{"compound": "Nb2CuRh intermetallic", "space_group": "C2/m", "method": "optB88-vdW", "remark": "doubtful: it includes the strain energy of another functional's geometry", "NbRh–NbCu mixing energy (P2/m endmembers as reference) [meV/atom]": -23.19}